Simulation summary

[DFT (PBEsol)] Ba₃LaAg₄(110) slab (P4/mmm), 8.3 Å film: workfunction = 2.59 eV